Q: What does r2SCAN give for Ir4NiSi2 in R-3m (+4.5% biaxial strain in the (0001) plane)?
A: The electronic DOS in a window of about ±0.2 eV centered on the Fermi energy is 0.625 states/eV per atom, the strain energy Es is 77.87 meV/atom and the avg. in-plane stress (+ = tension) is 19.07 GPa.

Q: What does HSE06 give for Sr2CuCoSi2 in P-4m2?
A: The electronic DOS in a window of about ±0.2 eV centered on the Fermi energy is 0.341 states/eV per atom, the spin polarization near the Fermi level is 4.87 % and the max. atomic spin moment ms is 1.750 Bohr magnetons.

Q: What does HISS give for Ca₄Pt in P2/m, #10?
A: The electronic DOS in a window of about ±0.2 eV centered on the Fermi energy is 0.534 states/eV per atom.

Q: What does PBEsol give for TiMoSi₂C₄ in P3m1, #156?
A: The electronic DOS in a window of about ±0.2 eV centered on the Fermi energy is 0.278 states/eV per atom, the modulus of rigidity (Hill average) is 81.49 GPa, the Hill Young's modulus EH is 215.8 GPa, the stiffness matrix element C11 is 343.0 GPa, the stiffness matrix element C12 is 145.3 GPa and the stiffness matrix element C13 is 127.8 GPa.

Task: estimate the HSE06 result for W3Ti in Pmm2 (remark: doubtful).
Answer: electronic DOS in a window of about ±0.2 eV centered on the Fermi energy 0.633 states/eV per atom

Q: What does PBEsol give for WVSi2 in P4mm?
A: The electronic DOS in a window of about ±0.2 eV centered on the Fermi energy is 0.500 states/eV per atom, the average Fermi velocity is 3.510 10⁵ m/s, the modulus of rigidity (Hill average) is 135.7 GPa, the Hill Young's modulus EH is 338.7 GPa, the stiffness matrix element C11 is 338.8 GPa and the stiffness matrix element C12 is 142.5 GPa.

Q: What does PBEsol give for BaAu₂Ga₂ in I4/mmm, #139 (+1.5% uniaxial deformation along [001])?
A: The electronic DOS in a window of about ±0.2 eV centered on the Fermi energy is 0.573 states/eV per atom, the strain energy Es is 0.654 meV/atom and the uniaxial stress σ (positive in tension) is 0.584 GPa.

Task: estimate the HSE06 result for Zr₃CN₂ in Cm, #8 (keeping the Nb₃CN₂ lattice).
Answer: electronic DOS in a window of about ±0.2 eV centered on the Fermi energy 0.332 states/eV per atom

Task: estimate the MS-B86bl result for PdInBi in P6₃mc, #186.
Answer: electronic DOS in a window of about ±0.2 eV centered on the Fermi energy 0.485 states/eV per atom

Task: estimate the TM result for ZrTaSnS₆ in P3m1, #156 (2 GPa).
Answer: electronic DOS in a window of about ±0.2 eV centered on the Fermi energy 0.283 states/eV per atom

Q: What does WC give for Cu₃InSb in P6̄m2, #187?
A: The electronic DOS in a window of about ±0.2 eV centered on the Fermi energy is 0.397 states/eV per atom.

Q: What does HSE06+D3(BJ) give for CrIrS in Cmcm, #63?
A: The electronic DOS in a window of about ±0.2 eV centered on the Fermi energy is 0.340 states/eV per atom.

Q: What does r2SCAN give for NbIrNiAl in F4̄3m, #216?
A: The electronic DOS in a window of about ±0.2 eV centered on the Fermi energy is 1.050 states/eV per atom and the average Fermi velocity is 2.127 10⁵ m/s.

Q: What does r2SCAN give for AlP in P6̄m2, #187?
A: The electronic DOS in a window of about ±0.2 eV centered on the Fermi energy is 0.273 states/eV per atom, the average Fermi velocity is 12.33 10⁵ m/s and the total energy per atom referenced to the zinc-blende (B3) structure is 611.6 meV/atom.

Task: estimate the LDA+SOC result for L10 AuCu (+1% uniaxial deformation along [100]).
Answer: electronic DOS in a window of about ±0.2 eV centered on the Fermi energy 0.298 states/eV per atom and average Fermi velocity 9.212 10⁵ m/s

Q: What does AM05 give for BaAu₂Sn₂ in I4/mmm, #139 (+4.5% [110]/[001] shear strain) (remark: doubtful: it relaxed to a cell whose proportions differ from the given one's by over 8%)?
A: The electronic DOS in a window of about ±0.2 eV centered on the Fermi energy is 0.477 states/eV per atom, the strain energy Es is 4.969 meV/atom and the shearing stress is 1.333 GPa.

Task: estimate the r2SCAN result for Ti₂Mo in Cmcm, #63.
Answer: electronic DOS in a window of about ±0.2 eV centered on the Fermi energy 1.194 states/eV per atom

Q: What does PBEsol give for Mo₄Si₂CN in P3̄m1, #164?
A: The electronic DOS in a window of about ±0.2 eV centered on the Fermi energy is 0.787 states/eV per atom.

Q: What does rev-vdW-DF2 give for GaS in P6₃/mmc, #194?
A: The electronic DOS in a window of about ±0.2 eV centered on the Fermi energy is 0.293 states/eV per atom, the average Fermi velocity is 7.993 10⁵ m/s and the ΔE (vs. R3m phase) is 259.6 meV/atom.

Task: estimate the TM result for zincblende MnTe (remark: not the ground state).
Answer: electronic DOS in a window of about ±0.2 eV centered on the Fermi energy 0.350 states/eV per atom, average Fermi velocity 1.706 10⁵ m/s, spin polarization near the Fermi level -67.36 % and max. atomic spin moment ms 4.365 Bohr magnetons
In experiments on MnTe (NiAs type, P63/mmc), the ordered moment is 5 μB (for Mn).

Task: estimate the r2SCAN+rVV10 result for PtSnTe₃S in P3m1, #156 (+1% uniaxial deformation along [112̄0]).
Answer: electronic DOS in a window of about ±0.2 eV centered on the Fermi energy 0.347 states/eV per atom, strain energy Es 0.370 meV/atom and uniaxial stress σ (positive in tension) 0.546 GPa

Task: estimate the rVV10 result for TiSe₃ in Cmcm, #63 (keeping the TiS₃ lattice).
Answer: electronic DOS in a window of about ±0.2 eV centered on the Fermi energy 0.278 states/eV per atom

Q: What does OFR2 give for Zr6RuIn2 in P-62m?
A: The electronic DOS in a window of about ±0.2 eV centered on the Fermi energy is 1.204 states/eV per atom.

Q: What does PBEsol give for VNi₅ in F4̄3m, #216 (keeping the ZrNi₅ lattice)?
A: The electronic DOS in a window of about ±0.2 eV centered on the Fermi energy is 0.971 states/eV per atom.